{"compound": "Fr2PoBr6", "space_group": "Fm-3m", "method": "r2SCAN+rVV10", "mean Bader basin volume (Fr) [Å³]": 42.5, "mean Bader basin volume (Po) [Å³]": 20.5, "mean Bader basin volume (Br) [Å³]": 38.5}
{"compound": "ZrTaCr", "space_group": "Imma", "method": "r2SCAN meta-GGA", "mean Bader basin volume (Zr) [Å³]": 16.0, "mean Bader basin volume (Ta) [Å³]": 22.1, "mean Bader basin volume (Cr) [Å³]": 17.0}
{"compound": "Mg3PtSn", "space_group": "C2/m", "method": "r2SCAN meta-GGA", "mean Bader basin volume (Mg) [Å³]": 7.2, "mean Bader basin volume (Pt) [Å³]": 39.4, "mean Bader basin volume (Sn) [Å³]": 42.7}
{"compound": "Sc6Sb3As2Se", "space_group": "C2/m", "method": "r2SCAN meta-GGA", "mean Bader basin volume (Sc) [Å³]": 11.7, "mean Bader basin volume (Sb) [Å³]": 36.6, "mean Bader basin volume (As) [Å³]": 31.7, "mean Bader basin volume (Se) [Å³]": 30.8}
{"compound": "Hf8C5", "space_group": "R-3m", "method": "r2SCAN meta-GGA", "mean Bader basin volume (Hf) [Å³]": 15.8, "mean Bader basin volume (C) [Å³]": 14.3}
{"compound": "RbNaHfTe3", "space_group": "C2/c", "method": "r2SCAN+rVV10", "mean Bader basin volume (Rb) [Å³]": 31.4, "mean Bader basin volume (Na) [Å³]": 10.5, "mean Bader basin volume (Hf) [Å³]": 16.7, "mean Bader basin volume (Te) [Å³]": 53.8}
{"compound": "Zr6AuBi", "space_group": "I4/mmm", "method": "r2SCAN meta-GGA", "mean Bader basin volume (Zr) [Å³]": 20.3, "mean Bader basin volume (Au) [Å³]": 27.8, "mean Bader basin volume (Bi) [Å³]": 30.0}
{"compound": "AgNb4O9(AsO4)", "space_group": "Cmcm", "method": "r2SCAN meta-GGA", "mean Bader basin volume (Ag) [Å³]": 23.2, "mean Bader basin volume (Nb) [Å³]": 9.3, "mean Bader basin volume (As) [Å³]": 7.7, "mean Bader basin volume (O) [Å³]": 15.2}
{"compound": "BaNiZn2", "space_group": "Cmcm", "method": "r2SCAN meta-GGA", "mean Bader basin volume (Ba) [Å³]": 28.5, "mean Bader basin volume (Ni) [Å³]": 17.5, "mean Bader basin volume (Zn) [Å³]": 20.1}
{"compound": "Ba2InGe2", "space_group": "P4/mbm", "method": "r2SCAN meta-GGA", "mean Bader basin volume (Ba) [Å³]": 28.8, "mean Bader basin volume (In) [Å³]": 35.4, "mean Bader basin volume (Ge) [Å³]": 31.1}
{"compound": "C5H6BrNO4S", "space_group": "P21/c", "method": "r2SCAN+rVV10", "mean Bader basin volume (C) [Å³]": 9.2, "mean Bader basin volume (H) [Å³]": 5.7, "mean Bader basin volume (O) [Å³]": 17.0, "mean Bader basin volume (N) [Å³]": 6.5, "mean Bader basin volume (S) [Å³]": 6.8, "mean Bader basin volume (Br) [Å³]": 35.8}
{"compound": "YAg3Al2", "space_group": "Cmmm", "method": "r2SCAN meta-GGA", "mean Bader basin volume (Y) [Å³]": 17.0, "mean Bader basin volume (Ag) [Å³]": 22.7, "mean Bader basin volume (Al) [Å³]": 14.4}
{"compound": "Zr2CoZn", "space_group": "Amm2", "method": "r2SCAN meta-GGA", "mean Bader basin volume (Zr) [Å³]": 15.8, "mean Bader basin volume (Co) [Å³]": 19.7, "mean Bader basin volume (Zn) [Å³]": 19.3}
{"compound": "CaSc2HfS6", "space_group": "R3", "method": "r2SCAN meta-GGA", "mean Bader basin volume (Ca) [Å³]": 13.5, "mean Bader basin volume (Sc) [Å³]": 10.3, "mean Bader basin volume (Hf) [Å³]": 12.5, "mean Bader basin volume (S) [Å³]": 29.3}
{"compound": "Au2InAl3", "space_group": "P-4m2", "method": "r2SCAN meta-GGA", "mean Bader basin volume (Au) [Å³]": 34.6, "mean Bader basin volume (In) [Å³]": 20.1, "mean Bader basin volume (Al) [Å³]": 9.0}
{"compound": "Na2LaReN4", "space_group": "Pmn21", "method": "r2SCAN meta-GGA", "mean Bader basin volume (Na) [Å³]": 9.2, "mean Bader basin volume (La) [Å³]": 22.8, "mean Bader basin volume (Re) [Å³]": 13.4, "mean Bader basin volume (N) [Å³]": 20.2}
{"compound": "Pd6SnSbTe", "space_group": "I4mm", "method": "r2SCAN meta-GGA", "mean Bader basin volume (Pd) [Å³]": 17.2, "mean Bader basin volume (Sn) [Å³]": 15.7, "mean Bader basin volume (Sb) [Å³]": 25.9, "mean Bader basin volume (Te) [Å³]": 24.5}
{"compound": "YRu2Ge3", "space_group": "Cmcm", "method": "r2SCAN meta-GGA", "mean Bader basin volume (Y) [Å³]": 15.3, "mean Bader basin volume (Ru) [Å³]": 17.3, "mean Bader basin volume (Ge) [Å³]": 18.7}
{"compound": "Sc2Pd3In5", "space_group": "Cmc21", "method": "r2SCAN meta-GGA", "mean Bader basin volume (Sc) [Å³]": 12.9, "mean Bader basin volume (Pd) [Å³]": 23.1, "mean Bader basin volume (In) [Å³]": 21.7}
{"compound": "AgZnGaAl2", "space_group": "P21/m", "method": "r2SCAN meta-GGA", "mean Bader basin volume (Ag) [Å³]": 20.9, "mean Bader basin volume (Zn) [Å³]": 16.5, "mean Bader basin volume (Ga) [Å³]": 19.7, "mean Bader basin volume (Al) [Å³]": 13.6}
{"compound": "AgInGe2O6", "space_group": "C2/c", "method": "r2SCAN meta-GGA", "mean Bader basin volume (Ag) [Å³]": 17.0, "mean Bader basin volume (In) [Å³]": 12.0, "mean Bader basin volume (Ge) [Å³]": 8.1, "mean Bader basin volume (O) [Å³]": 14.2}
{"compound": "EuCd2P2", "space_group": "P-3m1", "method": "r2SCAN meta-GGA", "mean Bader basin volume (Eu) [Å³]": 20.2, "mean Bader basin volume (Cd) [Å³]": 20.4, "mean Bader basin volume (P) [Å³]": 27.4}
{"compound": "SrGa2S4 (strontium thiogallate)", "space_group": "Cccm", "method": "r2SCAN meta-GGA", "mean Bader basin volume (Sr) [Å³]": 19.5, "mean Bader basin volume (Ga) [Å³]": 12.1, "mean Bader basin volume (S) [Å³]": 30.2}
{"compound": "LuRh4B4", "space_group": "I41/acd", "method": "r2SCAN meta-GGA", "mean Bader basin volume (Lu) [Å³]": 13.0, "mean Bader basin volume (Rh) [Å³]": 14.9, "mean Bader basin volume (B) [Å³]": 7.6}